crystal  symmetry  functional  result  measured
InTiF5  Immm  r2SCAN+U shifted to the HSE06 gap  refractive index at long wavelengths 1.71; electronic permittivity 2.91; refractive index at 589 nm 1.78; birefringence at long wavelengths 0.075; birefringence at 589 nm 0.109; onset of direct absorption at 1 per μm 3.03 eV  -
La2AgAlS5  Cmc2_1, #36  r2SCAN shifted to the HSE06 gap  refractive index at long wavelengths 2.59; electronic permittivity 6.70; refractive index at 589 nm 2.81; birefringence at long wavelengths 0.033; birefringence at 589 nm 0.043; onset of direct absorption at 1 per μm 2.28 eV  -
Cs4Sb2S5  Cm, #8  r2SCAN+rVV10 shifted to the HSE06 gap  refractive index at long wavelengths 2.01; electronic permittivity 4.05; refractive index at 589 nm 2.12; birefringence at long wavelengths 0.122; birefringence at 589 nm 0.153; Abbe number 12  -
C18H20N6O6  P-1  r2SCAN+rVV10 shifted to the HSE06 gap  refractive index at long wavelengths 1.77; electronic permittivity 3.14; refractive index at 589 nm 1.82; birefringence at long wavelengths 0.312; birefringence at 589 nm 0.350; Abbe number 21  -
LiAsBr4  C2/c  r2SCAN+rVV10 shifted to the HSE06 gap  refractive index at long wavelengths 2.28; electronic permittivity 5.22; refractive index at 589 nm 2.44; birefringence at long wavelengths 0.164; birefringence at 589 nm 0.238; Abbe number 10  -
Mg7FeSi4O16  P-1, #2  r2SCAN+U shifted to the HSE06 gap  refractive index at long wavelengths 1.66; electronic permittivity 2.77; refractive index at 589 nm 1.68; birefringence at long wavelengths 0.029; birefringence at 589 nm 0.030; Abbe number 66  Mg1.750Fe0.250SiO4 (alloy, olivine, Pnma): refractive index = 1.6726 (single crystal, at 589 nm, middle principal value, natural crystal, Fe includes minor Mn, Abbe crystal refractometer)
RbPu4O12  C2/m  r2SCAN shifted to the HSE06 gap  refractive index at long wavelengths 2.36; electronic permittivity 5.56; refractive index at 589 nm 2.30; birefringence at long wavelengths 0.107; birefringence at 589 nm 0.930; onset of direct absorption at 1 per μm 1.57 eV  -
Ca2PbFeCl8  P2/m  r2SCAN+U+rVV10 shifted to the HSE06 gap  refractive index at long wavelengths 1.83; electronic permittivity 3.34; refractive index at 589 nm 1.87; birefringence at long wavelengths 0.073; birefringence at 589 nm 0.082; Abbe number 30  -
K3PmTm2O6  C2/m, #12  r2SCAN shifted to the HSE06 gap  refractive index at long wavelengths 1.81; electronic permittivity 3.27; refractive index at 589 nm 1.83; birefringence at long wavelengths 0.074; birefringence at 589 nm 0.079; Abbe number 42  -
Mg2ZrS4  P4122  r2SCAN shifted to the HSE06 gap  refractive index at long wavelengths 2.41; electronic permittivity 5.79; refractive index at 589 nm 2.59; birefringence at long wavelengths 0.005; birefringence at 589 nm 0.006; onset of direct absorption at 1 per μm 2.89 eV  -
RaTiO3  Pm-3m, #221  r2SCAN shifted to the HSE06 gap  refractive index at long wavelengths 2.35; electronic permittivity 5.52; refractive index at 589 nm 2.47; Abbe number 13; onset of direct absorption at 1 per μm 3.05 eV; calculated onset above band gap 0.01 eV  -
Ca4PSe2Br  P2/m, #10  r2SCAN+rVV10 shifted to the HSE06 gap  refractive index at long wavelengths 2.33; electronic permittivity 5.45; refractive index at 589 nm 2.53; birefringence at long wavelengths 0.045; birefringence at 589 nm 0.092; onset of direct absorption at 1 per μm 1.88 eV  -